First-principles data

At the r2SCAN meta-GGA level, K5NaLiAl3Ge2O12 (P1) shows a bulk modulus of 62 GPa. According to r2SCAN meta-GGA, KAgSe (P6₃/mmc) has a bulk modulus of 32 GPa. At the r2SCAN meta-GGA level, Mn₃Al₄Cr₂O₁₂ (I4₁/amd) shows a bulk modulus of 197 GPa. According to r2SCAN meta-GGA, NiV11O18 (P1) has a bulk modulus of 227 GPa. According to r2SCAN meta-GGA, Yb₄Ir₇As₆ (Im3̄m) has a bulk modulus of 161 GPa. According to r2SCAN meta-GGA, Sc₄Co₇Ge (P3̄m1) has a bulk modulus of 135 GPa. According to r2SCAN meta-GGA, Ca3CdZnAs2Se2 (R3m) has a bulk modulus of 56 GPa. According to r²SCAN+rVV10, AgBi2Te4 (C2/m) has a bulk modulus of 36 GPa.